Relaxed structures from a DFT study of F on C's site next to Si on C's site in SiC (P63mc); 4H polytype

They can include metastable forms, forms that only their symmetry keeps from distorting, and reference structures, such as a clean host or a free molecule. Many lattices were held, and may come from another functional. Learned potentials proposed many of the starting structures, and made any amorphous part.

A supercell with the defect (46 C, 1 F and 49 Si atoms, charge -1), relaxed in r2SCAN:
96
Lattice="9.2337 5.3311 0 -9.2337 5.3311 0 0 5.3311 10.0772" pbc="T T T"
Si -6.184 5.342 0.013
Si 0.027 5.349 0.01
Si 6.126 5.348 0.023
Si 9.229 5.334 0.004
Si 1.543 8.004 0.022
Si 4.563 2.693 0.063
Si -1.57 8.032 0.052
C -3.101 5.352 1.849
C 4.583 8.014 1.849
C -1.525 2.677 1.87
C 1.552 2.669 1.871
C -6.169 5.331 1.9
C 0.041 5.342 1.874
C 3.078 5.339 1.879
C 6.16 5.338 1.891
C -4.637 7.989 1.931
C -1.543 7.997 1.931
C 1.545 7.994 1.912
C 0.013 10.663 1.88
Si -1.535 4.508 2.418
Si 6.116 7.126 2.409
Si 0.038 1.763 2.472
Si 1.55 4.441 2.519
Si 4.602 4.437 2.5
Si -4.619 4.45 2.507
Si -6.161 7.101 2.541
Si -3.085 7.112 2.536
Si 0.007 7.107 2.537
Si 3.079 7.109 2.529
Si -1.515 9.772 2.504
Si 1.542 9.768 2.535
C 6.114 7.14 4.239
C -1.536 4.512 4.261
C 1.551 4.438 4.406
C -6.157 7.102 4.424
C -3.074 7.102 4.429
C 0.014 7.086 4.431
C 3.092 7.108 4.424
C -4.633 9.764 4.375
C -1.495 9.755 4.369
C 1.546 9.767 4.421
C 4.621 9.777 4.399
C 0.025 12.432 4.358
Si 7.681 8.031 4.532
Si -3.063 10.686 4.8
Si -3.074 5.32 5.037
Si -0.002 5.296 5.034
Si 3.085 5.334 5.044
Si -7.683 8.006 5.049
Si -4.608 7.999 5.048
Si -1.526 7.983 5.047
Si 4.627 8.011 5.04
Si 3.084 10.66 5.044
Si 1.543 7.988 5.055
Si 0.008 10.663 5.052
F 7.533 8.222 6.109
C -0.048 5.181 6.93
C -1.487 7.915 6.933
C -4.601 7.987 6.932
C 1.534 7.956 6.934
C 4.598 8.066 6.935
C 0.1 10.637 6.926
C 6.156 10.635 6.93
C -6.206 10.662 6.925
C 3.104 10.663 6.922
C 1.594 13.331 6.915
Si -2.898 10.859 6.953
Si 1.476 6.162 7.545
Si -6.139 8.896 7.545
Si 0.015 8.877 7.547
Si 4.635 11.526 7.545
Si 1.597 11.559 7.54
Si -1.527 6.137 7.552
Si -3.023 8.751 7.608
Si 3.072 8.907 7.551
Si -4.794 11.67 7.628
Si 6.132 8.9 7.741
Si -0.02 14.01 7.687
Si -1.114 11.9 7.752
C 1.516 6.224 9.444
C -6.167 8.906 9.444
C -0.007 8.901 9.446
C 3.053 8.903 9.45
C 1.551 11.572 9.441
C 4.609 11.569 9.442
C -1.55 6.207 9.453
C -3.081 8.868 9.49
C -4.673 11.595 9.505
C 0.003 14.228 9.545
C 6.067 8.921 9.601
C -1.506 11.587 9.563
Si -3.092 10.689 10.04
Si -4.64 8.01 10.055
Si -1.531 7.992 10.058
Si 1.53 8.005 10.055
Si 3.078 10.676 10.066

A supercell with the defect (46 C, 1 F and 49 Si atoms, charge -1), relaxed in HSE06:
96
Lattice="9.2337 5.3311 0 -9.2337 5.3311 0 0 5.3311 10.0772" pbc="T T T"
Si -6.185 5.342 0.014
Si 0.026 5.35 0.009
Si 6.125 5.349 0.024
Si 9.229 5.334 0.003
Si 1.542 8.004 0.021
Si 4.56 2.693 0.064
Si -1.573 8.034 0.05
C -3.102 5.352 1.848
C 4.583 8.015 1.849
C -1.524 2.677 1.871
C 1.552 2.669 1.87
C -6.17 5.33 1.901
C 0.041 5.342 1.874
C 3.078 5.34 1.878
C 6.16 5.339 1.894
C -4.638 7.988 1.932
C -1.542 7.997 1.931
C 1.544 7.994 1.912
C 0.012 10.663 1.879
Si -1.536 4.509 2.417
Si 6.115 7.127 2.408
Si 0.038 1.762 2.471
Si 1.55 4.441 2.518
Si 4.601 4.437 2.499
Si -4.619 4.45 2.507
Si -6.162 7.101 2.542
Si -3.084 7.112 2.535
Si 0.006 7.107 2.537
Si 3.079 7.109 2.53
Si -1.515 9.771 2.503
Si 1.541 9.767 2.535
C 6.113 7.141 4.239
C -1.536 4.513 4.261
C 1.551 4.437 4.406
C -6.157 7.102 4.425
C -3.075 7.102 4.429
C 0.014 7.086 4.431
C 3.091 7.109 4.424
C -4.635 9.764 4.375
C -1.496 9.755 4.369
C 1.545 9.767 4.422
C 4.621 9.777 4.399
C 0.026 12.432 4.355
Si 7.681 8.031 4.531
Si -3.064 10.686 4.795
Si -3.074 5.32 5.038
Si -0.003 5.296 5.034
Si 3.084 5.334 5.043
Si -7.683 8.005 5.048
Si -4.608 7.999 5.047
Si -1.526 7.983 5.047
Si 4.628 8.011 5.042
Si 3.084 10.66 5.044
Si 1.543 7.988 5.055
Si 0.008 10.663 5.052
F 7.541 8.221 6.107
C -0.048 5.178 6.931
C -1.485 7.913 6.934
C -4.6 7.987 6.933
C 1.534 7.955 6.935
C 4.6 8.067 6.937
C 0.101 10.637 6.928
C 6.156 10.634 6.931
C -6.206 10.662 6.925
C 3.106 10.663 6.922
C 1.595 13.331 6.916
Si -2.895 10.862 6.952
Si 1.475 6.16 7.544
Si -6.137 8.895 7.546
Si 0.015 8.877 7.548
Si 4.637 11.525 7.545
Si 1.6 11.558 7.54
Si -1.527 6.135 7.553
Si -3.021 8.749 7.608
Si 3.073 8.906 7.552
Si -4.795 11.672 7.629
Si 6.141 8.896 7.746
Si -0.019 14.011 7.686
Si -1.109 11.902 7.751
C 1.516 6.224 9.444
C -6.168 8.907 9.444
C -0.007 8.901 9.447
C 3.052 8.903 9.45
C 1.55 11.573 9.44
C 4.608 11.57 9.443
C -1.551 6.206 9.454
C -3.081 8.869 9.49
C -4.675 11.595 9.506
C 0.002 14.228 9.544
C 6.063 8.923 9.608
C -1.507 11.588 9.561
Si -3.093 10.69 10.037
Si -4.641 8.01 10.055
Si -1.532 7.992 10.059
Si 1.529 8.005 10.054
Si 3.077 10.676 10.065

A supercell with the defect (46 C, 1 F and 49 Si atoms, charge -1), relaxed in PBEsol:
96
Lattice="9.2337 5.3311 0 -9.2337 5.3311 0 0 5.3311 10.0772" pbc="T T T"
Si -0.004 0.007 0.007
Si -6.186 5.342 0.014
Si 0.029 5.349 0.009
Si 6.127 5.348 0.019
Si -1.566 8.033 0.05
Si 1.544 8.005 0.022
Si 4.562 2.693 0.06
C -3.099 5.351 1.845
C 4.582 8.014 1.849
C -1.523 2.676 1.874
C 1.552 2.668 1.875
C -6.168 5.329 1.9
C 0.044 5.341 1.874
C 3.079 5.339 1.877
C 6.164 5.333 1.889
C -4.633 7.987 1.928
C -1.542 7.996 1.929
C 1.543 7.993 1.912
C 0.015 10.665 1.885
Si -1.534 4.506 2.416
Si 6.118 7.124 2.405
Si 0.034 1.765 2.484
Si 1.552 4.441 2.52
Si 4.603 4.436 2.493
Si -4.617 4.45 2.505
Si -6.16 7.099 2.541
Si -3.083 7.11 2.534
Si 0.007 7.105 2.538
Si 3.079 7.108 2.53
Si -1.513 9.771 2.503
Si 1.542 9.767 2.536
C 6.109 7.135 4.24
C -1.533 4.512 4.266
C 1.553 4.436 4.406
C -6.155 7.099 4.424
C -3.072 7.102 4.428
C 0.015 7.084 4.431
C 3.09 7.105 4.423
C -4.635 9.759 4.372
C -1.493 9.751 4.371
C 1.546 9.766 4.423
C 4.623 9.775 4.397
C 0.018 12.435 4.382
Si 7.67 8.032 4.551
Si -3.065 10.679 4.795
Si -3.073 5.323 5.035
Si 0.001 5.297 5.034
Si 3.086 5.331 5.043
Si -4.607 7.998 5.047
Si -1.524 7.981 5.047
Si 4.624 8.007 5.035
Si 3.086 10.658 5.044
Si -7.68 8.005 5.051
Si 1.543 7.987 5.055
Si 0.008 10.66 5.056
F 7.441 8.256 6.149
C -0.044 5.176 6.93
C -1.482 7.911 6.933
C -4.596 7.989 6.931
C 1.534 7.954 6.935
C 4.595 8.065 6.927
C 0.101 10.638 6.93
C 6.156 10.636 6.927
C -6.206 10.66 6.922
C 3.108 10.663 6.92
C 1.603 13.331 6.917
Si -2.889 10.861 6.956
Si 1.476 6.162 7.544
Si -6.129 8.897 7.546
Si 0.014 8.874 7.549
Si 4.636 11.527 7.545
Si 1.605 11.559 7.542
Si -1.523 6.135 7.553
Si -3.019 8.747 7.609
Si 3.068 8.907 7.551
Si -4.799 11.669 7.628
Si 6.094 8.916 7.724
Si -1.096 11.903 7.746
Si 0.006 14.027 7.679
C 1.516 6.226 9.442
C -6.168 8.908 9.442
C -0.008 8.902 9.447
C 3.052 8.904 9.447
C 1.551 11.574 9.439
C 4.609 11.57 9.44
C -1.55 6.209 9.452
C -3.081 8.869 9.492
C -4.674 11.595 9.504
C 0.003 14.231 9.54
C 6.074 8.917 9.581
C -1.505 11.589 9.556
Si -3.092 10.69 10.032
Si -4.642 8.01 10.055
Si -1.531 7.993 10.06
Si 1.528 8.006 10.057
Si 3.08 10.676 10.066

A supercell with the defect (46 C, 1 F and 49 Si atoms, charge -1), relaxed in RPBE:
96
Lattice="9.2337 5.3311 0 -9.2337 5.3311 0 0 5.3311 10.0772" pbc="T T T"
Si -0.005 0.006 0.006
Si -6.187 5.341 0.013
Si 0.028 5.349 0.008
Si 6.126 5.349 0.021
Si -1.569 8.033 0.05
Si 1.543 8.005 0.022
Si 4.56 2.693 0.062
C -3.102 5.352 1.845
C 4.581 8.015 1.849
C -1.524 2.677 1.875
C 1.553 2.67 1.871
C -6.17 5.33 1.9
C 0.043 5.342 1.873
C 3.079 5.34 1.878
C 6.162 5.335 1.891
C -4.635 7.987 1.931
C -1.542 7.996 1.93
C 1.544 7.994 1.913
C 0.013 10.664 1.882
Si -1.535 4.51 2.414
Si 6.115 7.125 2.405
Si 0.039 1.764 2.477
Si 1.551 4.441 2.52
Si 4.602 4.437 2.497
Si -4.619 4.451 2.507
Si -6.161 7.1 2.542
Si -3.084 7.11 2.535
Si 0.007 7.106 2.538
Si 3.079 7.109 2.531
Si -1.515 9.772 2.504
Si 1.541 9.767 2.536
C 6.108 7.137 4.241
C -1.535 4.517 4.262
C 1.551 4.437 4.406
C -6.156 7.1 4.424
C -3.074 7.102 4.429
C 0.015 7.086 4.431
C 3.091 7.107 4.425
C -4.635 9.761 4.375
C -1.494 9.753 4.372
C 1.545 9.767 4.423
C 4.622 9.776 4.398
C 0.025 12.432 4.367
Si 7.678 8.031 4.525
Si -3.065 10.681 4.8
Si -3.074 5.322 5.037
Si 0 5.298 5.035
Si 3.085 5.332 5.044
Si -7.681 8.006 5.049
Si -4.609 7.998 5.048
Si -1.525 7.983 5.048
Si 4.626 8.009 5.039
Si 3.084 10.659 5.044
Si 1.543 7.988 5.056
Si 0.007 10.661 5.054
F 7.502 8.234 6.13
C -0.046 5.176 6.932
C -1.484 7.911 6.933
C -4.597 7.987 6.932
C 1.536 7.955 6.936
C 4.603 8.066 6.932
C 0.095 10.638 6.928
C 6.158 10.629 6.929
C -6.206 10.661 6.923
C 3.104 10.664 6.921
C 1.596 13.334 6.915
Si -2.889 10.862 6.959
Si 1.475 6.161 7.544
Si -6.133 8.896 7.544
Si 0.014 8.876 7.548
Si 4.637 11.524 7.545
Si 1.596 11.561 7.541
Si -1.525 6.135 7.554
Si -3.02 8.749 7.609
Si 3.072 8.906 7.551
Si -4.797 11.669 7.628
Si 6.129 8.898 7.734
Si -0.009 14.019 7.685
Si -1.104 11.909 7.753
C 1.515 6.226 9.443
C -6.168 8.907 9.442
C -0.008 8.902 9.446
C 3.052 8.904 9.447
C 1.55 11.574 9.44
C 4.608 11.569 9.44
C -1.551 6.208 9.454
C -3.081 8.869 9.491
C -4.675 11.595 9.505
C 0.003 14.231 9.545
C 6.07 8.918 9.594
C -1.508 11.587 9.562
Si -3.094 10.689 10.032
Si -4.642 8.01 10.053
Si -1.532 7.993 10.059
Si 1.529 8.006 10.055
Si 3.078 10.676 10.065
